Computed values

At the DFT-r2SCAN level, an O atom (bonded to 1 In and 2 Zn; 3.91 Å from the defect) at an O vacancy (charge +2; the missing O was bonded to 2 In and 2 Zn; nearest metals Zn at 2.3 Å, In at 2.5 Å, Zn at 2.6 Å, In at 3.1 Å and In at 3.3 Å) in amorphous indium gallium zinc oxide with an atomic ratio of In:Ga:Zn = 4:2:3 (remark: such values missed their lab check; a learned potential made the glass) shows a nuclear quadrupole coupling constant C_Q of ¹⁷O of 4.93 MHz and an EFG asymmetry parameter η of 0.35.
At the DFT-r2SCAN level, an O atom (bonded to 2 In, 1 Ga and 1 Zn; to 1 In, 1 Ga and 1 Zn without the defect; 3.32 Å from the defect) at an O vacancy holding one H (charge -1; as H on metal; the missing O was bonded to 2 In and 1 Zn; nearest metals Zn at 1.4 Å, Ga at 1.5 Å, In at 2.4 Å, Zn at 2.9 Å and Zn at 3.5 Å) in amorphous InGaZnO4 (cooled at 3 K/ps) (remark: such values missed their lab check; a learned potential made the glass; metals trap two of the electrons, and in HSE06 such forms are almost never as stable as charge +1; the sign means little, as η is near 1) shows a nuclear quadrupole coupling constant C_Q of ¹⁷O of 2.22 MHz and an EFG asymmetry parameter η of 0.97.
According to DFT-r2SCAN, an O atom (bonded to 2 Ga; to 3 Ga and 1 Zn without the defect; 3.93 Å from the defect) at an O vacancy (charge +2; the missing O was bonded to 3 Ga; nearest metals Ga at 2.0 Å, Ga at 2.1 Å, Ga at 2.2 Å, Zn at 2.7 Å and Zn at 3.1 Å) in amorphous indium gallium zinc oxide with an atomic ratio of In:Ga:Zn = 1:2:1 (remark: such values missed their lab check; a learned potential made the glass) has a nuclear quadrupole coupling constant C_Q of ¹⁷O of -4.19 MHz and an EFG asymmetry parameter η of 0.80.
According to HSE06 on r²SCAN geometries, an O atom (bonded to 2 Ga; 3.56 Å from the defect) at interstitial H (charge +1; as a hydroxyl; nearest metals Ga at 2.4 Å, Ga at 2.5 Å, Ga at 2.7 Å, Ga at 3.1 Å and Ga at 3.3 Å) in amorphous Ga2O3 (remark: such values missed their lab check; a learned potential made the glass; includes a lasting rearrangement of the glass) has a nuclear quadrupole coupling constant C_Q of ¹⁷O of -6.16 MHz.
According to DFT-r2SCAN, an O atom (bonded to 3 In and 1 Zn; 3.56 Å from the defect) at interstitial H (charge +1; as a hydroxyl; nearest metals Zn at 2.2 Å, In at 2.5 Å, In at 2.5 Å, Zn at 2.7 Å and In at 2.8 Å) in amorphous In-Zn oxide (In:Zn = 5:1) (remark: such values missed their lab check; a learned potential made the glass; the sign means little, as η is near 1) has a nuclear quadrupole coupling constant C_Q of ¹⁷O of 1.44 MHz and an EFG asymmetry parameter η of 0.94.
At the HSE06 on r²SCAN geometries level, an O atom (bonded to 2 In, 1 Ga and 1 Zn; 2.99 Å from the defect) at an O vacancy holding one H (charge -1; as H on metal; the missing O was bonded to 2 In and 2 Zn; nearest metals Zn at 2.0 Å, In at 2.3 Å, In at 2.4 Å, Ga at 2.5 Å and Zn at 2.6 Å) in amorphous indium gallium zinc oxide with an atomic ratio of In:Ga:Zn = 3:1:1 (remark: such values missed their lab check; a learned potential made the glass; it may ionize in a larger cell; metals trap two of the electrons, and in HSE06 such forms are almost never as stable as charge +1) shows a nuclear quadrupole coupling constant C_Q of ¹⁷O of -1.87 MHz.
At the LAK on r²SCAN geometries level, an O atom (bonded to 3 Ga; to 4 Ga without the defect; 2.34 Å from the defect) at an O vacancy holding one H (charge +1; as H on metal; the missing O was bonded to 2 Ga and 2 Zn; nearest metals Ga at 1.9 Å, Zn at 2.0 Å, Zn at 2.3 Å, Ga at 2.4 Å and Ga at 3.2 Å) in amorphous Ga-Zn oxide (Ga:Zn = 5:1) (remark: such values missed their lab check; a learned potential made the glass) shows a nuclear quadrupole coupling constant C_Q of ¹⁷O of 5.26 MHz.
At the DFT-r2SCAN level, an O atom (bonded to 2 Ga and 1 Zn at 1.81 to 1.96 Å) in amorphous Ga-Zn oxide (Ga:Zn = 2:1) (defect-free, quenched sample 1) (remark: such values missed their lab check; a learned potential made the glass) shows a nuclear quadrupole coupling constant C_Q of ¹⁷O of 5.21 MHz and an EFG asymmetry parameter η of 0.81.
According to HSE06 on r²SCAN geometries, an O atom (neighbours Ga at 1.82 Å (which has 5 O), Ga at 2.05 Å (4 O), In at 2.21 Å (4 O); 2.05 Å from the defect) at an O vacancy holding one H (charge -1; as H on metal; the missing O was bonded to 3 Ga; nearest metals Ga at 1.8 Å, Ga at 2.0 Å, Ga at 2.3 Å, In at 2.8 Å and Ga at 2.9 Å) in amorphous In-Ga-Zn oxide (In:Ga:Zn = 1:4:1) (remark: such values missed their lab check; a learned potential made the glass; metals trap two of the electrons, and in HSE06 such forms are almost never as stable as charge +1; includes a lasting rearrangement of the glass; the sign means little, as η is near 1) has a nuclear quadrupole coupling constant C_Q of ¹⁷O of -2.91 MHz and an EFG asymmetry parameter η of 0.93.
According to LAK on r²SCAN geometries, an O atom (bonded to 2 Ga and 2 Zn; 2.69 Å from the defect) at interstitial H (charge +1; as a hydroxyl; nearest metals Zn at 2.5 Å, In at 2.5 Å, Ga at 2.5 Å, Zn at 2.6 Å and In at 2.7 Å) in amorphous indium gallium zinc oxide with an atomic ratio of In:Ga:Zn = 1:3:2 (remark: such values missed their lab check; a learned potential made the glass) has a nuclear quadrupole coupling constant C_Q of ¹⁷O of -1.73 MHz.
At the r²SCAN with semicore states level, an O atom (bonded to 4 In at 2.15 to 2.26 Å) in amorphous In2O3 (defect-free, quenched sample 2) (remark: such values missed their lab check; a learned potential made the glass) shows a nuclear quadrupole coupling constant C_Q of ¹⁷O of -2.56 MHz.
According to HSE06 on r²SCAN geometries, an O atom (bonded to 1 In and 2 Ga; 3.98 Å from the defect) at interstitial H (charge -1; as a hydroxyl; nearest metals Ga at 2.4 Å, Ga at 2.5 Å, Ga at 2.5 Å, Ga at 2.8 Å and In at 2.9 Å) in amorphous In-Ga oxide (In:Ga = 1:1) (remark: such values missed their lab check; a learned potential made the glass; it may ionize in a larger cell; metals trap two of the electrons, and in HSE06 such forms are almost never as stable as charge +1; includes a lasting rearrangement of the glass) has a nuclear quadrupole coupling constant C_Q of ¹⁷O of 3.10 MHz.
At the HSE06 on r²SCAN geometries level, an O atom (bonded to 2 In and 1 Zn; 3.55 Å from the defect) at interstitial H (charge -1; as a hydroxyl; nearest metals Ga at 2.4 Å, In at 2.8 Å, In at 2.9 Å, In at 3.1 Å and Ga at 3.1 Å) in amorphous indium gallium zinc oxide with an atomic ratio of In:Ga:Zn = 3:2:1 (remark: such values missed their lab check; a learned potential made the glass; metals trap two of the electrons, and in HSE06 such forms are almost never as stable as charge +1; includes a lasting rearrangement of the glass) shows a nuclear quadrupole coupling constant C_Q of ¹⁷O of 4.01 MHz.
At the HSE06 on r²SCAN geometries level, an O atom (bonded to 1 In and 2 Ga; to 2 In and 2 Ga without the defect; 2.95 Å from the defect) at interstitial H (charge +1; as a hydroxyl; nearest metals In at 2.5 Å, Zn at 2.5 Å, Zn at 2.5 Å, Ga at 2.7 Å and Ga at 3.0 Å) in amorphous indium gallium zinc oxide with an atomic ratio of In:Ga:Zn = 3:1:2 (remark: such values missed their lab check; a learned potential made the glass) shows a nuclear quadrupole coupling constant C_Q of ¹⁷O of 4.85 MHz.
At the r²SCAN with semicore states level, an O atom (bonded to 1 Ga and 2 Zn at 1.81 to 1.94 Å) (the lower in coupling of 2 such) in amorphous oxide of Ga and Zn in the atomic ratio 1:2 (quenched structure 1, no defects) (remark: such values missed their lab check; a learned potential made the glass; the sign means little, as η is near 1) shows a nuclear quadrupole coupling constant C_Q of ¹⁷O of 4.23 MHz.
According to HSE06 on r²SCAN geometries, an O atom (bonded to 1 In, 2 Ga and 1 Zn at 1.84 to 2.18 Å) in amorphous indium gallium zinc oxide with an atomic ratio of In:Ga:Zn = 2:1:3 (quenched structure 2, no defects) (remark: such values missed their lab check; a learned potential made the glass) has a nuclear quadrupole coupling constant C_Q of ¹⁷O of 2.44 MHz.